Computed values

| formula | space group | case | functional | median of the optical transition energies [eV] | elastic strain energy [meV/atom] | applied uniaxial stress (σ > 0 for tension) [GPa] |
|---|---|---|---|---|---|---|
| Nb2Os3Sn2 | #160 | -1% uniaxial strain along [0001] | r²SCAN | 2.896 | 1.620 | -2.899 |